## GaZr₃N₂ in P6₃/mmc
r2SCAN results
electrons per atom (filled shells, N 2p): 4.1
band centre from the Fermi level (filled shells, N 2p): -5.09 eV

## MgAuAl4Ge2 in R-3m
r2SCAN results
electrons per atom (filled shells, Au 5d): 9.5
band centre from the Fermi level (filled shells, Au 5d): -6.57 eV
electrons per atom (filled shells, Al 3p): 2.1
band centre from the Fermi level (filled shells, Al 3p): -4.36 eV
electrons per atom (filled shells, Ge 4s): 1.4
band centre from the Fermi level (filled shells, Ge 4s): -8.67 eV

## La2Co2Ni15 in R-3m
r2SCAN results
electrons per atom (filled shells, Ni 3d): 8.8
band centre from the Fermi level (filled shells, Ni 3d): -2.14 eV

## Mg₃Pt₂ in Immm
r2SCAN results
electrons per atom (filled shells, Pt 5d): 9.4
band centre from the Fermi level (filled shells, Pt 5d): -3.37 eV

## CsCoC₄O₄ in I4̄
r2SCAN results
electrons per atom (filled shells, Cs 5p): 6.0
band centre from the valence band top (filled shells, Cs 5p): -7.74 eV
electrons per atom (filled shells, Co 3d): 7.8
band centre from the valence band top (filled shells, Co 3d): -1.71 eV
electrons per atom (filled shells, C 2p): 2.3
band centre from the valence band top (filled shells, C 2p): -5.34 eV

## La4Bi2S9 in Pnma
r2SCAN+rVV10 results
electrons per atom (filled shells, S 3p): 4.7
band centre from the valence band top (filled shells, S 3p): -2.11 eV

## Sc₂AgAl in P4/mmm
r2SCAN results
electrons per atom (filled shells, Sc 3d): 1.9
band centre from the Fermi level (filled shells, Sc 3d): -1.73 eV
electrons per atom (filled shells, Ag 4d): 9.7
band centre from the Fermi level (filled shells, Ag 4d): -5.36 eV
electrons per atom (filled shells, Al 3p): 2.6
band centre from the Fermi level (filled shells, Al 3p): -2.40 eV

## Nb₃AuGa₂ in Cmmm
r2SCAN results
electrons per atom (filled shells, Ga 4p): 2.3
band centre from the Fermi level (filled shells, Ga 4p): -3.36 eV

## BiN₂F₅ in Immm
r2SCAN+rVV10 results
electrons per atom (filled shells, F 2p): 5.5
band centre from the valence band top (filled shells, F 2p): -1.26 eV

## C18H14N2O3 in P-1
r2SCAN+rVV10 results
electrons per atom (filled shells, C 2p): 2.7
band centre from the valence band top (filled shells, C 2p): -5.02 eV
electrons per atom (filled shells, H 1s): 0.7
band centre from the valence band top (filled shells, H 1s): -5.89 eV
electrons per atom (filled shells, O 2p): 4.4
band centre from the valence band top (filled shells, O 2p): -3.91 eV

## Ba2Pd6AgGe in C2/m
r2SCAN results
electrons per atom (filled shells, Ge 4s): 1.5
band centre from the Fermi level (filled shells, Ge 4s): -9.16 eV
electrons per atom (filled shells, Ge 4p): 2.8
band centre from the Fermi level (filled shells, Ge 4p): -3.47 eV

## LiRu₂B₂ in P4/mbm
r2SCAN results
electrons per atom (filled shells, Ru 4d): 7.3
band centre from the Fermi level (filled shells, Ru 4d): -3.56 eV
electrons per atom (filled shells, B 2p): 2.4
band centre from the Fermi level (filled shells, B 2p): -5.08 eV